Simulation summary

1. V2NiGe [P21/m]: r2SCAN 46 component of the elastic stiffness tensor in Voigt notation 10.2 GPa
2. BiPaS4 [C2/m, No. 12]: r2SCAN+rVV10 11 component of the elastic stiffness tensor in Voigt notation 32.2 GPa, 12 component of the elastic stiffness tensor in Voigt notation 13.9 GPa, 13 component of the elastic stiffness tensor in Voigt notation 29.2 GPa, 22 component of the elastic stiffness tensor in Voigt notation 109 GPa, 23 component of the elastic stiffness tensor in Voigt notation 29.8 GPa, 33 component of the elastic stiffness tensor in Voigt notation 63.3 GPa
3. Fe3Co [Cmmm]: r2SCAN 11 component of the elastic stiffness tensor in Voigt notation 279 GPa, 12 component of the elastic stiffness tensor in Voigt notation 146 GPa, 13 component of the elastic stiffness tensor in Voigt notation 151 GPa, 22 component of the elastic stiffness tensor in Voigt notation 288 GPa, 23 component of the elastic stiffness tensor in Voigt notation 156 GPa, 33 component of the elastic stiffness tensor in Voigt notation 287 GPa
4. WNiPt [Imm2, No. 44]: r2SCAN 44 component of the elastic stiffness tensor in Voigt notation 176 GPa, 55 component of the elastic stiffness tensor in Voigt notation 78.5 GPa, 66 component of the elastic stiffness tensor in Voigt notation 168 GPa
5. La4PtTe2Se [P2/m, No. 10]: r2SCAN+rVV10 44 component of the elastic stiffness tensor in Voigt notation 36.9 GPa, 55 component of the elastic stiffness tensor in Voigt notation 38.6 GPa, 66 component of the elastic stiffness tensor in Voigt notation 23.3 GPa, 15 component of the elastic stiffness tensor in Voigt notation -12.0 GPa, 25 component of the elastic stiffness tensor in Voigt notation 17.7 GPa, 35 component of the elastic stiffness tensor in Voigt notation 0.7 GPa
6. Sr6MgPd [Amm2]: r2SCAN 11 component of the elastic stiffness tensor in Voigt notation 27.8 GPa, 12 component of the elastic stiffness tensor in Voigt notation 11.5 GPa, 13 component of the elastic stiffness tensor in Voigt notation 7.4 GPa, 22 component of the elastic stiffness tensor in Voigt notation 28.1 GPa, 23 component of the elastic stiffness tensor in Voigt notation 3.1 GPa, 33 component of the elastic stiffness tensor in Voigt notation 27.3 GPa
7. TiNbMo4 [Cmmm]: r2SCAN 44 component of the elastic stiffness tensor in Voigt notation 82.8 GPa, 55 component of the elastic stiffness tensor in Voigt notation 144 GPa, 66 component of the elastic stiffness tensor in Voigt notation 84.7 GPa
8. Ca2Pd3P3 [Immm, No. 71]: r2SCAN 11 component of the elastic stiffness tensor in Voigt notation 150 GPa, 12 component of the elastic stiffness tensor in Voigt notation 64.0 GPa, 13 component of the elastic stiffness tensor in Voigt notation 67.7 GPa, 22 component of the elastic stiffness tensor in Voigt notation 186 GPa, 23 component of the elastic stiffness tensor in Voigt notation 95.5 GPa, 33 component of the elastic stiffness tensor in Voigt notation 206 GPa
9. C17H23Cl2N3O2Zn [P1]: r2SCAN+rVV10 44 component of the elastic stiffness tensor in Voigt notation 5.4 GPa, 55 component of the elastic stiffness tensor in Voigt notation 8.5 GPa, 66 component of the elastic stiffness tensor in Voigt notation 7.6 GPa, 14 component of the elastic stiffness tensor in Voigt notation -0.2 GPa, 15 component of the elastic stiffness tensor in Voigt notation -3.6 GPa, 16 component of the elastic stiffness tensor in Voigt notation -3.0 GPa
10. CuAgIn [Ima2]: r2SCAN 44 component of the elastic stiffness tensor in Voigt notation 44.8 GPa, 55 component of the elastic stiffness tensor in Voigt notation 13.8 GPa, 66 component of the elastic stiffness tensor in Voigt notation 51.6 GPa
11. Cr2Pd6Au [Fmmm, No. 69]: r2SCAN 44 component of the elastic stiffness tensor in Voigt notation 82.6 GPa, 55 component of the elastic stiffness tensor in Voigt notation 75.8 GPa, 66 component of the elastic stiffness tensor in Voigt notation 88.8 GPa
12. Cu2MnO5 [P-1]: r2SCAN+U 44 component of the elastic stiffness tensor in Voigt notation 35.0 GPa, 55 component of the elastic stiffness tensor in Voigt notation 40.2 GPa, 66 component of the elastic stiffness tensor in Voigt notation 47.1 GPa, 14 component of the elastic stiffness tensor in Voigt notation -3.5 GPa, 15 component of the elastic stiffness tensor in Voigt notation 41.3 GPa, 16 component of the elastic stiffness tensor in Voigt notation 9.3 GPa